Simulation summary

B3LYP-D4/C-PCM gives the third transition state in the aqueous cleavage of the Si-Sb bond of Si(OH)3-SbH2 (a cluster model of antimony-doped silicon) by water (3 further explicit waters, in pure water, associative path; at this point: H transfer) a Si(central)–Sb(leaving) bond length of 4.520 Å and an imaginary frequency magnitude of 1287 1/cm.
harmonic transition-state theory on r2SCAN+rVV10//rev-vdW-DF2 gives the decomposition of chemisorbed or physisorbed CHCHNH to surface-bound CHCHN and H on Co/Si-terminated CoSi2(110) (remark: the same calculation in rev-vdW-DF2 missed its lab check on barriers) a log10 of the forward rate constant in s⁻¹ at 200 °C of -0.6, a log10 of the forward rate constant in s⁻¹ at 300 °C of 1.8, a log10 of the forward rate constant in s⁻¹ at 400 °C of 3.5 and a log10 of the reverse rate coefficient in s⁻¹ per surface site at 300 °C, for unit coverages of the reacting species of 3.1.